Crystal, Symmetry, System, Method, Remark, Result
tetragonal P4mm BaTiO₃(001) slab between two VN(001) contacts held at the same potential, -, "17 cation planes thick, ending in TiO2, rock-salt VN strained to fit the film, abrupt single-domain model", LDA on r²SCAN+rVV10 geometries, "the same calculation in HSE06 missed its lab check; carriers spilled into the film in r2SCAN+rVV10, so barriers and fields reflect a pinned band edge, not the interface", electron barrier height for polarization directed away from the interface -0.13 eV; φ_Bn at the interface where P points from the film into the electrode -0.24 eV; hole barrier height for polarization directed away from the interface 1.90 eV; p-type SBH (polarization into the interface) 2.01 eV
IrSi (iridium monosilicide), Pnma, "random distribution of Ir on the Si sublattice, Si-site fraction 6%, overall site fraction 3.0/100, no phonons, direction-averaged", r²SCAN + Kubo-Greenwood on PBEsol geometries, "not checked against measurements; part may come from the host's own distortion; a cell changed shape, which a film might not allow", electrical resistivity in the T → 0 limit 172 μΩ cm; ρ_res/c (c = defect concentration) 57 μΩ cm per % of sites
regular C-C bond with added 2 H near the interface of SiO2 on the polar faces of 4H-SiC (model 4), -, "1.1 Å from the SiO₂/4H-SiC(0001) Si-face interface (interface 1), on the 4H-SiC side", TASK, one site in one model; a metastable level in HSE06; the same calculation in HSE06 missed its lab check, E(-1/-2) − E_V in terms of the 4H-SiC valence band edge 2.24 eV
the reaction TaCl2* → TaCl* + Cl* on Si-terminated TaSi2(10-12), -, -, RPBE//rev-vdW-DF2, -, forward activation barrier from the adsorbed reactant 0.05 eV
Al(acac)* → Al* + acac* on the Cu(111) surface, -, acac: acetylacetonate, rev-vdW-DF2, this method puts whole depositions too far uphill, reaction energy with each species adsorbed separately 2.30 eV
the gas-phase reaction Ti(OMe)4 + H2O → Ti(OH)(OMe)3 + MeOH, -, -, ωB97M(2)//PBE0-D3(BJ), not checked against measurements, "heat of reaction at 298 K (ΔH, negative if exothermic) 11.7 kJ/mol"
reaction Ti(N(CH3)2)2Cl2* → Ti(CH3NCH2)(N(CH3)2)Cl2* + H* on Si-terminated C54-TiSi2(111), -, -, harmonic transition-state theory on rev-vdW-DF2, "this method missed its lab check on barriers; the barrier may be too low, as DFT didn't follow the whole path", log10 of the forward rate constant in s⁻¹ at 200 °C 1.5; log10 of the forward rate constant in s⁻¹ at 300 °C 3.5; log10 of the forward rate constant in s⁻¹ at 400 °C 4.9; base-10 logarithm of the per-site reverse rate constant in s⁻¹ at 300 °C and unit coverages 6.8; log10 of the reaction probability per gas-surface collision at 300 °C -3.4
gas-phase electron-impact dissociative ionization SbH₂(NCO) + e⁻ → NCO⁺ + SbH₂ + 2e⁻, -, -, ωB97M-V//ωB97X-D3(BJ), not checked against measurements, minimum energy thermochemically required for the reaction at 0 K 14.80 eV